| crystal | space group | case | theory | binding energy from the Fermi level [eV] | binding energy shift [eV] | initial state part of the shift [eV] | screening part of the shift [eV] |
|---|---|---|---|---|---|---|---|
| Ag₇NiF₁₂ | R3̄, #148 | inner-shell 3d electrons of Ag atoms, reference: silver, in space group 225 | r²SCAN | 365.81 | -2.49 | -2.45 | -0.04 |
| pyrochlore Ca₂Ir₂O₇ | - | inner-shell 4f electrons of Ir atoms, reference: iridium, in space group 225 | r²SCAN | 61.60 | 0.80 | 1.02 | -0.21 |